At the r²SCAN+rVV10 level, an Al atom (in CH3AlCl; bonded to C and Cl, and to 2 Ge of the surface) of reacted AlMe2Cl (split into CH3AlCl (on Ge) and CH3 (on Ge)) on clean Ge(100)-p(2×2) surface with asymmetric dimers (surface coverage 0.78 nm⁻²) (remark: other products may be lower) shows an Al–C bond length of 1.95 angstrom, an Al–Cl bond length of 2.13 angstrom, a distance from Al to the nearest surface Ge atom of 2.57 angstrom, a maximum Al–Ge bond distance to the substrate of 2.67 angstrom and a height above the topmost non-hydrogen atom of the adsorbate-free surface of 1.5 angstrom.
According to DFT-r2SCAN, a Zn atom (bonded to 4 O; 3.39 Å from the defect) at an O vacancy holding one H (charge -1; as H on metal; the missing O was bonded to 4 In; nearest metals In at 1.7 Å, In at 2.2 Å, In at 2.3 Å, In at 2.6 Å and In at 3.7 Å) in amorphous In-Ga-Zn-O (In:Ga:Zn = 5:1:6) (remark: such values missed their lab check; a learned potential made the glass; it may ionize in a larger cell; metals trap two of the electrons, and in HSE06 such forms are almost never as stable as charge +1) has a nuclear quadrupole coupling constant C_Q of ⁶⁷Zn of 13.5 MHz and an electric field gradient asymmetry parameter of 0.47.
At the HSE06 on r²SCAN+rVV10 geometries level, an unsupported (100) nanosheet of 6 cation layers taken from the θ polymorph of Al2O3 (C2/m) (indices based on a 11.8 × 2.9 × 5.6 Å unit cell, -2% in-plane biaxial strain, no adsorbates) (remark: not checked against measurements; the k-mesh can miss a band edge) shows an ionisation energy I (mean of top and bottom faces) of 8.03 eV, an average electron affinity (EA) of the top and bottom surfaces of 1.59 eV and a theoretical electronic band gap (counting any surface states) of 6.44 eV.
At the r²SCAN+rVV10 level, wurtzite AlN alloyed with Ga at 83.3% of the cation sites (zero stress, single Ga40Al8N48 SQS, lowest-energy unconstrained switching path found, 48 f.u. reversed) (remark: not checked against measurements) shows a polarization reversal barrier of 117.0 meV per formula unit.